Simulation summary

## Pca2₁ HfO2 with 6.25% Si on the cation sites, Hf30Si2O64 SQS (one configuration), (001) film strained biaxially by 0%, collective polarization reversal, anions crossing the cation planes, Pbcm-mediated
DFT-LDA results
remark: not checked against measurements
polarization reversal barrier: 186.7 meV per formula unit
E_reversed − E_initial (dopants fixed in place): 0.4 meV per formula unit
spontaneous polarization P_s (half the switched charge along c): 79.4 μC/cm2

## gas-phase reaction Zr(vinyl)(NMe2)3 → ZrH(NMe2)3 + C2H2
CCSD(T)//PBE0-D3(BJ) results
remark: not checked against measurements
single-step barrier height in enthalpy at 298 K: 185.5 kJ mol⁻¹

## aqueous cleavage of the Si-H bond of Si(SiH3)3-H (a cluster model of silicon) by HF with HCl, 3 extra explicit H2O, [preassociated etchant] = 1 M, direct route, no adduct
ωB97M-V/C-PCM//B3LYP-D4 results
remark: this method missed its lab check; the change with temperature is unreliable
log10 of the Eyring rate constant per bond (s⁻¹) at 80 °C and 1 M preassociated etchant: -4.3

## gaseous SiCl(OEt)⁺, doublet, cation of: chloro(ethoxo)silicon
ωB97X-D3(BJ) results
E_ZPE: 1.989 eV